First-principles data

formula	functional	remark	energy barrier for the exchange mechanism with a surface atom [eV]
Ru monomer on a monolayer of Zn strained pseudomorphically to Cu(100)	r2SCAN+rVV10	not checked against measurements; a lower site may have been missed; the adatom is metastable, as it's lower once it enters or rearranges the surface; the adatom is partly embedded, or the surface buckles under it; probably depends on the cell's size; functionals disagree on its spin; the added element's arrangement is assumed	0.599
a single Co adatom on Al(111) with Pd in a quarter of its top layer	r2SCAN+rVV10	not checked against measurements; the search for paths was incomplete; the adatom is metastable, as it's lower once it enters or rearranges the surface; functionals disagree on its spin; the added element's arrangement is assumed	0.236
single Co adatom on Ir-substituted Ta(110) (Ir in 1/4 of the top layer)	RPBE	not checked against measurements; may be too low, as the atom has already sunk at this saddle; the added element's arrangement is assumed	0.625